Calculated properties

compound & symmetry & case & theory & remark & magnetic moment per atom [μ_B/atom] \\
\hline
NiTa2Cl12 & No. 2 & -2.4% uniaxial strain along [100] & rVV10 & - & 0.13 \\
VO2 & Pnnm & on the lattice of MnO2 & LDA+U & - & 0.33 \\
CoCu3Pt4 & No. 123 & - & N12 & - & 0.31 \\
beta-oxygen & - & +1% biaxial strain in the (0001) plane & r2SCAN+D3(BJ) & - & 1.00 \\
TiNbO4 & No. 119 & - & SCAN & - & 0.11 \\
Nb3Fe2Ni & I4/mmm & on the lattice of Hf3Fe2Ni & DFT (PBEsol) & - & 0.31 \\
CrS (chromium monosulfide) & No. 194 & - & LDA+SOC & not the ground state & 1.02 \\
SmMgPO & No. 166 & - & DFT (PBEsol) & - & 1.25 \\
TiCo2Al2 & No. 160 & -3% uniaxial strain along [0001] & r2SCAN meta-GGA & - & 0.38 \\
VFe6Ir & No. 123 & - & r2SCAN meta-GGA & doubtful & 1.84 \\
TiV2CrN4 & No. 74 & Imma order with 62% unlike pairs & DFT (PBEsol) & doubtful & 0.15 \\
ZrCo7 & No. 187 & on the lattice of TiCo7 & MS-PBEl & - & 1.10 \\
Ti2Si5C5Sn2 & No. 160 & - & r2SCAN meta-GGA & - & 0.04 \\
CuSnO2 & No. 12 & - & r2SCAN+D3(BJ)-ATM & - & 0.00 \\
MnCO3 (manganese(II) carbonate) & No. 13 & spins up-up-down & SCAN+rVV10 & - & 0.33 \\
HfV2CrN4 & No. 65 & on the lattice of TiV2CrN4 & r2SCAN meta-GGA & - & 0.76 \\
Ir7Ni3 & No. 12 & +0.75% biaxial strain in the (001) plane & DFT (PBEsol) & doubtful & 0.12 \\
TaCo2 & No. 227 & - & optPBE-vdW & - & 0.18 \\
MnAl & Pm-3m & +0.5% biaxial strain in the (110) plane & DFT-LDA & - & 0.95 \\
L12 Fe3Ga & - & -1.5% uniaxial strain along [111] & MN15-L & - & 1.94 \\
weberite Na2NiCrF7 & - & -1.5% biaxial strain in the (001) plane, other dimensions held & r2SCAN meta-GGA & - & 0.45 \\
CoNi3Se4 & No. 215 & -0.5% biaxial strain in the (110) plane & HSE06 hybrid DFT & doubtful & 0.13 \\
CrCo3 & No. 59 & on the lattice of CrRu3 & DFT-LDA & doubtful & 0.33 \\
YMnPdGe2 & No. 119 & on the lattice of YMnNiGe2 & r2SCAN meta-GGA & - & 0.77 \\